First-principles data

tetragonal MoSi (P4/nmm, no. 129), neutral interstitial H, 32-atom supercell, Mo-rich conditions by HSE06 (remark: doubtful: it includes the strain energy of another functional's geometry) → E<sub>form</sub> 0.38 eV
rhombohedral PtAgBi<sub>2</sub>O<sub>6</sub> (R3, no. 146), neutral O-site vacancy (3-fold site), 30-site supercell, all Δμ = 0 relative to the elemental phases by SevenNet-l3i5 (machine-learned potential) → E<sub>form</sub> 1.34 eV